Sr2Ca3Bi2Cu4O12 (space group No. 139) by r2SCAN+rVV10 → Cu-projected spin moment magnitude from a calculation with spin-orbit coupling 0.39 Bohr magnetons
BiFeO3 (space group P4mm) by r2SCAN+U → Fe-projected spin moment magnitude from a calculation with spin-orbit coupling 3.73 Bohr magnetons
Rb3TlMn2Br9 (space group No. 164) by r2SCAN+U+rVV10 → Tl-projected spin moment magnitude from a calculation with spin-orbit coupling 0.17 Bohr magnetons, Mn-projected spin moment magnitude from a calculation with spin-orbit coupling 4.43 Bohr magnetons
GdPdSb2 (space group No. 129) by r2SCAN → Gd-projected spin moment magnitude from a calculation with spin-orbit coupling 7.08 Bohr magnetons
NiPtF6 (space group No. 148) by r2SCAN+U → Ni-projected spin moment magnitude from a calculation with spin-orbit coupling 1.74 Bohr magnetons, total spin magnetization with SOC 1.99 μB per formula unit
TlCdFeF6 (space group No. 163) by r2SCAN+U → Fe-projected spin moment magnitude from a calculation with spin-orbit coupling 4.09 Bohr magnetons
MnSe2I12 (space group No. 12) by r2SCAN+U+rVV10 → Mn-projected spin moment magnitude from a calculation with spin-orbit coupling 4.47 Bohr magnetons, total spin magnetization with SOC 4.23 μB per formula unit
Gd3Au3Sb4 (space group I-43d) by r2SCAN+rVV10 → Gd-projected spin moment magnitude from a calculation with spin-orbit coupling 7.03 Bohr magnetons